First-principles data

- MnFe2CoNi8 [P4/mmm], -3% uniaxial strain parallel to [001]: PBE lattice constant a 3.584 Å, lattice constant c 10.37 Å, density 8.660 g/cm³, mean distance to the nearest neighbour 2.478 Å, shortest distance from Fe to its first shell of neighbours 2.470 Å, longest distance from Fe to its first shell of neighbours 2.535 Å